formula	case	theory	remark	result
clean TiN(100) slab	surface Ti atom (bonded to 5 N, and to F of the adsorbate; level with the adsorbate-free surface's top heavy atom; one of 4 alike) beside intact adsorbed MoF6, coverage 0.86 per nm²	RPBE ΔSCF on r2SCAN+rVV10 geometries	its lab check passed, but had no case like this; its calibration, in a metal, may not carry over	titanium 2p3/2 electron binding energy below the Fermi level after calibration against a single experimental peak 454.95 eV
TiN(001)/a-HfO2/TiN(001) MIM structure with 5.2 added oxygen atoms per nm²	Ti atom (bonded to 5 O at 1.77 to 2.49 Å and 1 N at 2.23 Å; bonded to the added O; 2.0 Å into the amorphous HfO2 from the electrode's outer plane) at interstitial O (1.5 Å into the amorphous HfO2 from the electrode's outer plane) in a stack	PBEsol ΔSCF on r2SCAN geometries	atoms' shifts narrowly missed their lab check; one small model of the interface; the stack has a lower, rebuilt form; includes a wider rearrangement of the stack; atoms move off their sites; a final state screened by an electron from the metal, up to 1 eV under the poorly screened one	Ti 2p3/2 CEBE (zero at EF, scale calibrated to one measured line) 456.98 eV; ΔBE of Ti 2p (reference: mean line inside the electrode, defect absent) 1.47 eV; Ti 2p initial-state shift with respect to the average binding energy in the electrode interior of the defect-free stack 0.73 eV; contribution of final-state effects to the titanium 2p XPS shift from the mean peak position inside the electrode of the defect-free system 0.74 eV
anatase TiO2(001) hydroxylated to 4.7 terminal OH groups/nm²	-	HSE06 ΔSCF on r2SCAN+rVV10 geometries	the real surface's full reconstruction is left out; its calibration, in a metal, may not carry over	Ti 2p3/2 binding energy (interior line, about 5 Å deep, referenced to the vacuum level, calibrated to one measured line) 463.84 eV
bare C54-TiSi2(001)	Ti atom (in Cl3Ti; bonded to 3 Cl, and to 2 Si and 2 Ti of the surface) of reacted TiCl4 (split into Cl3Ti (on Si and Ti) and Cl (on Ti)), coverage 0.64 per nm²	PBEsol ΔSCF on r2SCAN+rVV10 geometries	its lab check passed, but had no case like this; the thin slab distorts; the surface is metastable, as it has a lower form; its calibration, in a metal, may not carry over; other products may be lower; less sure for a transition metal in a compound	titanium 2p3/2 electron binding energy below the Fermi level after calibration against a single experimental peak 454.36 eV
bare tetragonal SrTiO3(001), TiO2-ended	surface Ti atom (bonded to 5 O; 0.1 Å below the surface's top heavy atom; one of 8 alike)	HSE06 ΔSCF on r2SCAN+rVV10 geometries	its lab check passed, but had no case like this; the real surface's full reconstruction is left out; its calibration, in a metal, may not carry over; less sure for a transition metal in a compound	EB(Ti 2p3/2) (E_vac = 0, calibrated to one experimental line) 462.04 eV